DFT results

Crystal & Space group & Case & Method & Surface energy [J/m2] \\
\hline
Rh2S3 & Pbcn & (010) surface, 8.9 Å film & PBEsol & 1.30 \\